Simulation summary

With Boltzmann equation in r2SCAN+U, we obtain for ZnMnTi2O6 (space group R3, no. 146) a wave-like tunneling fraction of the lattice thermal conductivity at 300 K from the Boltzmann transport equation with r2SCAN+U of 9.22 % and a mean fractional linewidth ⟨Γ/ω⟩ at T = 300 K from the r2SCAN+U phonon Boltzmann equation of 3.01 %.

With Boltzmann equation in r2SCAN+U, we obtain for Mg2Co3O8 (space group P-1) a wave-like tunneling fraction of the lattice thermal conductivity at 300 K from the Boltzmann transport equation with r2SCAN+U of 2.00 % and a r2SCAN+U average phonon linewidth-to-frequency ratio at 300 K of 1.0 %.

With Boltzmann equation in r2SCAN+U, we obtain for 1T-Li2NiO2 a wave-like tunneling fraction of the lattice thermal conductivity at 300 K from the Boltzmann transport equation with r2SCAN+U of 3.00 % and a mean fractional linewidth ⟨Γ/ω⟩ at T = 300 K from the r2SCAN+U phonon Boltzmann equation of 1.90 %.

With Boltzmann equation in r2SCAN+U, we obtain for double perovskite Ba2NiMoO6 a wave-like tunneling fraction of the lattice thermal conductivity at 300 K from the Boltzmann transport equation with r2SCAN+U of 4.70 % and a mean fractional linewidth ⟨Γ/ω⟩ at T = 300 K from the r2SCAN+U phonon Boltzmann equation of 1.49 %.

Calculations on TiNb3O6 (space group R-3) with Boltzmann equation in r2SCAN+U yield a wave-like tunneling fraction of the lattice thermal conductivity at 300 K from the Boltzmann transport equation with r2SCAN+U of 2.53 %, a lattice thermal conductivity anisotropy κ_max/κ_min at 300 K (r2SCAN+U, BTE) of 1.18, a lattice thermal conductivity along the least conductive direction at 300 K (BTE, r2SCAN+U) of 11.60 W/(m·K), a mean fractional linewidth ⟨Γ/ω⟩ at T = 300 K from the r2SCAN+U phonon Boltzmann equation of 1.11 % and a κ_l,avg (300 K, phonon BTE, r2SCAN+U) of 12.29 W/(m·K).

With Boltzmann equation in r2SCAN+U, we obtain for Fe(SeO3)F (space group P21/c) a wave-like tunneling fraction of the lattice thermal conductivity at 300 K from the Boltzmann transport equation with r2SCAN+U of 8.63 % and a mean fractional linewidth ⟨Γ/ω⟩ at T = 300 K from the r2SCAN+U phonon Boltzmann equation of 2.01 %.

Calculations on SrV4O9 (space group P4/n) with Boltzmann equation in r2SCAN+U yield a wave-like tunneling fraction of the lattice thermal conductivity at 300 K from the Boltzmann transport equation with r2SCAN+U of 6.39 % and a mean fractional linewidth ⟨Γ/ω⟩ at T = 300 K from the r2SCAN+U phonon Boltzmann equation of 1.27 %.

With Boltzmann equation in r2SCAN+U, we obtain for MgCoZr(PO4)3 (space group R3c, no. 161) a wave-like tunneling fraction of the lattice thermal conductivity at 300 K from the Boltzmann transport equation with r2SCAN+U of 49.10 % and a mean fractional linewidth ⟨Γ/ω⟩ at T = 300 K from the r2SCAN+U phonon Boltzmann equation of 4.55 %.